One impact of a neutral 50 eV Ar atom on silanol-bearing (4.9 single SiOH per nm²) α-cristobalite SiO2(101) given 2.5 HCl per nm² (incident along the normal, aimed at a point 0.1 Å from the highest Si atom, on a line that passes 1.16 Å from H 0.5 Å above the top and 0.81 Å from O 0.1 Å below the top, slab at 0 K) was studied in r2SCAN molecular dynamics (remark: one trajectory, not a mean), where its shortest distance reached between the projectile and any chlorine atom equals 2.34 angstrom, its shortest distance reached between the projectile and any hydrogen atom equals 1.66 angstrom, its shortest distance reached between the projectile and any oxygen atom equals 1.54 angstrom, its shortest distance reached between the projectile and any silicon atom equals 1.67 angstrom, its largest recoil energy imparted to any one silicon atom of the target equals 4.25 eV and its largest recoil energy imparted to any one oxygen atom of the target equals 17.99 eV.

Within PBE0-D3(BJ)/SMD//B3LYP-D4, the aqueous cleavage of the Ge-O bond of GeF3-OSi(OH)3 (a cluster model of a silicate of Ge) by F⁻ (3 further explicit waters, etchant at 1 mol/L, associative path) (remark: this method missed its lab check) is found to have an effective activation Gibbs energy at 25 °C (maximum rise above the lowest preceding minimum, reactants included) of 35.1 kJ mol⁻¹ and a log10(k_Eyring/s⁻¹) per bond at 25 °C with 1 mol/L etchant of 6.7.

Within DFT (r2SCAN), an Mg atom inserted into amorphous W50Si20N30 (geometry-optimized from the largest cavities, site average) (remark: not checked against measurements; a learned potential made the glass; the glass settled further at some sites) is found to have a solution energy with bulk magnesium as the reference state of -0.30 eV.

Within DFT (r2SCAN), an O atom (bonded to 2 Ga at 1.78 to 1.83 Å) in non-crystalline Ga2O3 (melt-quench model no. 7, without defects) (remark: such values missed their lab check; a learned potential made the glass) is found to have a ¹⁷O quadrupole coupling C_Q (eQV_zz/h) of 4.99 MHz and an electric field gradient asymmetry parameter of 0.88.

the aqueous cleavage of the Ge-O bond of Ge(GeH3)3-OGeH3 (a cluster model of germanium's native oxide) by H3PO4 (3 further explicit waters, etchant at 1 mol/L, an alternative to the lowest path found, direct path with no adduct) was studied in PBE0-D3(BJ)/SMD//B3LYP-D4 (remark: this method missed its lab check), where its effective activation Gibbs energy at 25 °C (maximum rise above the lowest preceding minimum, reactants included) equals 61.5 kJ mol⁻¹.

Within r2SCAN on HSE06 geometries, Mn on Ti's site in rutile TiO2 (P42/mnm) (charge -2, spin 5/2, about D2h symmetry, nucleus: O with 2 Ti at 1.85 to 1.88 Å and 1 Mn at 2.11 Å, 2.11 Å from the atom with the most spin, mean of 4 alike) is found to have a ¹⁷O quadrupolar coupling constant C_Q of 1.20 MHz and a Voronoi atomic spin population ρ of 0.037 electrons.

Within hybrid DFT (HSE06), Co at an interstitial site in α-Al2O3 (charge +1, spin 1, about S6 symmetry, nucleus: Co with 6 O at 2.05 Å and 2 Al at 2.18 Å, part of the defect and with the most spin) (remark: not checked against measurements) is found to have a C_Q(⁵⁹Co) of 13.1 MHz and an asymmetry parameter η of 0.00.

The close-packed ledges of alternating A and B character on the (0001) surface plane of Co (P63/mmc, No. 194) (stepped (0 1 -1 10) face without reconstruction, monolayer steps, 10.6 Å terrace width, two alternating step edges averaged) was studied in RPBE on rescaled PBEsol geometries (remark: such dipoles came out smaller than the few measured ones), where its electric dipole moment of one repeat length of step (positive for work function change ΔΦ < 0) equals 0.177 D.